Computed values

Crystal, Symmetry, System, Functional, Result
tetragonal AgIn5Te4Se4, P-42m, -, HSE, calculated minimum vertical gap between the valence and conduction bands 0.87 eV; calculated band gap with SOC 0.71 eV
rhombohedral Sc5Nb2B8C2H2, R-3m, non-spin-polarized, r²SCAN, formation enthalpy -0.8 eV atom⁻¹
orthorhombic magnesium carbonate, Pnma, (001) slab, r2SCAN+rVV10, ionization potential (semilocal DFT) 7.79 eV; semi-local DFT electron affinity (EA) 2.63 eV
cubic ScPd7, Fm-3m, (110) slab, r²SCAN, work function 4.5 eV
triclinic Ca8Al3, P1, -, r²SCAN, volume per atom 32 Å³ per atom
Hf8N9, Immm, -, r²SCAN, formation enthalpy -1.9 eV atom⁻¹
KCuZnTiS4, Ama2, P on S's site, "the study of a defect (r2SCAN, against HSE06's band edges, with one trapped carrier's self-interaction removed)", mid-gap defect formation energy in the most favourable chemical-potential limit 1.80 eV
triclinic SrMnSiO5, P-1, -, HSE, calculated minimum vertical gap between the valence and conduction bands 2.99 eV